Simulation summary

With LDA, we obtain for Ba<sub>2</sub>Ni<sub>4</sub>In<sub>3</sub>Ga (P-4m2, #115) (using the Ba<sub>2</sub>Pt<sub>4</sub>In<sub>3</sub>Ga cell parameters) (remark: doubtful) a density of states within about 0.2 eV of the Fermi energy of 0.838 states/eV per atom. Calculations on MnTa<sub>2</sub>Se<sub>4</sub> (C2/m, #12) with GGA-PBEsol yield a heat of formation of -0.68 eV atom⁻¹.